First-principles data

Nb2V2B3 (space group C2/m) / r²SCAN / mean nearest-neighbour (NN) distance of vanadium for a coordination number of 4 2.095 Å
Pt2In3 (space group P-3m1), platinum-site arsenic (AsPt), sublattice concentration 1/12 / r²SCAN / mean density of states in a window of roughly ±0.4 eV centred on EF 0.250 states/eV per atom
SrCuCrAs2 (space group I-4m2) / MACE-MPA-0 (machine-learned potential) / G_VRH 23.00 GPa / Hill Young's modulus EH 60.11 GPa / c11 99.04 GPa / c12 25.12 GPa / c13 40.92 GPa / c33 60.88 GPa
Fe2Pt (space group Fd-3m), platinum-site iridium (IrPt), sublattice concentration 1/8 / r²SCAN / substitution energy 0.54 eV